{"formula": "InPd₆Te", "sg": "P4/mmm", "case": "uniaxially strained by +2% along [110]", "xc": "SevenNet-l3i5 (machine-learned potential)", "strain energy [meV atom⁻¹]": 1.830, "uniaxial tensile stress (negative in compression) [GPa]": 1.662}
{"formula": "B₂Al₂P₃Sb", "sg": "Cm", "xc": "r²SCAN", "CBM effective mass [m_0]": 0.34}